a shorted capacitor of wurtzite ZnO (0001) between Ti-ended TiN(111) electrodes, 8 cation planes thick, rock-salt TiN strained to fit the film, single domain, at the interface that the polarization points toward; r2SCAN+rVV10 (remark: not checked against measurements; an interface reacted; the film reconstructed here); O(film)–Ti(electrode) contacts per unit interface area 19.0 per nm²; minimum O(film)–Ti(electrode) interatomic distance d_min 1.92 Å; avg. contact length, film O to electrode Ti 1.98 Å; Zn(film)–Ti(electrode) contacts per unit interface area 25.3 per nm²; minimum Zn(film)–Ti(electrode) interatomic distance d_min 2.60 Å; avg. contact length, film Zn to electrode Ti 2.88 Å
shorted FeCAP made of (001)-oriented Pca21 Hf₀.₅Zr₀.₅O₂ and (111)-oriented, titanium-terminated TiN electrodes, 8 cation planes thick, ordered alloy, rock-salt TiN strained to fit the film, abrupt single-domain model, polarization counted from cubic fluorite, with Nb in place of the metal of the electrode's first plane at its top interface, polarized toward the top interface, at the interface that the polarization points away from; r2SCAN+rVV10 (remark: not checked against measurements); O(film)–Ti(electrode) contacts per unit interface area 22.7 per nm²; minimum O(film)–Ti(electrode) interatomic distance d_min 2.07 Å; avg. contact length, film O to electrode Ti 2.15 Å; Zr(film)–Ti(electrode) contacts per unit interface area 12.6 per nm²; minimum Zr(film)–Ti(electrode) interatomic distance d_min 2.94 Å; avg. contact length, film Zr to electrode Ti 3.44 Å